Calculations on gas-phase negative ion formation via e⁻ + NCl2 → NCl + Cl⁻ with r²SCAN-D4//ωB97X-D3(BJ) (remark: not checked against measurements) yield a thermochemical reaction threshold ΔE(0 K) of -1.58 eV. Calculations on the gas-phase dissociative electron attachment e⁻ + SnCl3(OMe) → SnCl2(OMe) + Cl⁻ with r²SCAN-D4//ωB97X-D3(BJ) (remark: not checked against measurements) yield a thermochemical reaction threshold ΔE(0 K) of -0.10 eV.